Calculated properties

compound & case & theory & remark & d$_{min}$(Ru_ads-Ru_surf) [Å] & smallest bond length between C of the adsorbate and Ru of the surface [Å] & maximum C-C bond length within the adsorbate [Å] & Ru–H bond length in the adsorbate [Å] & Ru–C bond length in the adsorbate [Å] \\
\hline
Ru(PhEt)(chd) adsorbed on Ru(10-15) precovered with 5.9 CO per nm² & 1.69 nm² cell, PhEt: ethylbenzene, chd: 1,3-cyclohexadiene & rev-vdW-DF2 & a bond is so stretched that an adsorbate may be little more than its pieces; an adsorbate's ring lies on the surface, and has nearly left its metal & 2.55 & 2.16 & 1.53 & 1.99 & 2.15 \\